Calculated properties

We ran HSE06 hybrid DFT on Al on Hf's site in HfO2 [Pca21] (charge 0, spin 1/2, about C1 symmetry, nucleus: Al with 6 O at 1.91 to 2.01 Å, part of the defect, 1.97 Å from the atom with the most spin) (remark: a lower, rearranged state exists; the electron may be partly the host's own) and found that its quadrupole coupling eQVzz/h of ²⁷Al is 3.19 MHz, its field-gradient asymmetry η is 0.65, its net spin on the atom (in its Voronoi cell) is -0.009 electrons, its net s spin on the atom (in its PAW sphere) is -0.003 electrons, its net p spin on the atom (in its PAW sphere) is -0.004 electrons and its net d spin on the atom (in its PAW sphere) is -0.001 electrons. We ran DFT-LDA on wurtzite GaN with 25% Zn and 25% Zr on the cation sublattice (fully relaxed, single Ga24Zn12Zr12N48 SQS) (remark: the same calculation in r2SCAN+rVV10 missed its lab check) and found that its optical permittivity perpendicular to c is 6.97 and its optical permittivity along c is 7.13. When aqueous [TiOCl2(OH)2]²⁻ (distorted trigonal bipyramidal, singlet) is calculated with B3LYP-D4/C-PCM with no outer waters, the O-H bond length of the most positive H is 0.968 Å, the zero-point energy is 77.3 kJ/mol and the coordination number of Ti is 5. When a C atom (in C6H13S; bonded to 2 H and 2 C; C-C 1.52 to 1.53 Å) of reacted HexSH (split into C6H13S (on Mo) and H (on Mo)) on p(2×1)-O/Mo(110) (0.5 ML, threefold hollow) (θ = 0.89 nm⁻²) is calculated with r2SCAN on r2SCAN+rVV10 geometries (remark: other products may be lower), the Bader charge of C (ground state) is 0.05 e, the Bader charge of C (with the core hole, counting its charge) is -1.08 e and the adsorbate's gain of Bader electrons with the core hole (which overstates the charge transfer) is 0.46.